Simulation summary

According to HSE06 hybrid DFT, the (10-10) surface of BeZn2STe2 (space group P63mc) (10.4 Å film) has an ionization potential (IP) of 5.54 eV.
At the HSE06 hybrid DFT level, wurtzite lithium bromide(10-10) surface (7.2 Å thin film) shows an ionization potential (IP) of 7.94 eV.
At the HSE12s level, GaAlAsSb(010) surface (space group Pmc2_1, orthorhombic) (7.2 Å thin film) shows an ionization potential (IP) of 5.01 eV.
At the r2SCAN meta-GGA level, the (100) surface of Ag2GeO3 (space group Cmc21) (9.7 Å film) shows an ionization potential (IP) of 5.89 eV.
According to GGA-PBEsol, Cs2CdAsH(100) surface (space group P2_1/m, monoclinic) (7.2 Å thin film) has an ionization potential (IP) of 2.32 eV.
At the vdW-DF-cx level, a (010)-oriented film of Sr2Zn3O5 (around 8 Å in thickness, indices relative to the ordered structure's axes, outermost Zn exchanged for Mg) shows an ionization potential (IP) of 4.09 eV.
At the GGA-PBEsol level, Y4N2STe2(010) surface (space group C2/m, monoclinic) (7.9 Å thin film) shows an ionization potential (IP) of 4.28 eV.
According to HSE06 hybrid DFT, TiVO4(100) surface (space group I4_1md, tetragonal) (9.7 Å thin film) has an ionization potential (IP) of 5.45 eV.
At the TM level, BaIrGaO6(11-20) surface (space group P312, trigonal) (10.4 Å thin film) shows an ionization potential (IP) of 5.58 eV.
According to GGA-PBEsol, KLiCu2Cl4(100) surface (space group I222, orthorhombic) (12.7 Å thin film) has an ionization potential (IP) of 5.61 eV.
According to r2SCAN meta-GGA, Pb3Sn2Se2Te3(100) surface (space group C2/m, monoclinic) (6.4 Å thin film) has an ionization potential (IP) of 4.54 eV.
At the HSE06+D3(BJ) level, an atomically thin sheet of HfSeTe (space group Pm, monoclinic) (1L) shows an ionization potential (IP) of 5.08 eV.
According to r2SCAN meta-GGA, the (100) surface of Cd2Zn3Se5 (space group I-4m2) (6.1 Å film) has an ionization potential (IP) of 5.79 eV.
At the HSEsol level, In2Ga3PAs4(100) surface (space group Imm2, orthorhombic) (8.2 Å thin film) shows an ionization potential (IP) of 5.43 eV.
According to DFT-LDA, tetragonal potassium borohydride(001) surface (16.3 Å thin film) has an ionization potential (IP) of 6.69 eV.
According to MS1, the (101) surface of Fr2PoCl4Br2 (space group I4/mmm) (12.4 Å film) has an ionization potential (IP) of 6.45 eV.